{"formula": "aminated (001) surface of monoclinic HfO2 with 3.8 bridging NH2 and 3.8 bridging OH groups per nm²", "case": "surface Hf atom (bonded to 6 O; 1.7 Å below the adsorbate-free surface's top heavy atom) beside reacted Hf(NMe2)4 (turned into C8H25HfN4 (with H from the slab, on N and O)), adsorbed at an areal density of 0.95/nm²", "xc": "r²SCAN ΔSCF on r²SCAN+rVV10 geometries", "remark": "its lab check passed, but had no case like this; the surface is metastable, as it has a lower form; other products may be lower; less sure for a transition metal in a compound", "core-level Hf 4f7/2 binding-energy shift (relative to the substrate's own line) [eV]": -0.44, "initial-state part of the Hf 4f7/2 shift (relative to the substrate's own line) [eV]": -0.54, "final-state (screening) part of the Hf 4f7/2 shift (relative to the substrate's own line) [eV]": 0.10}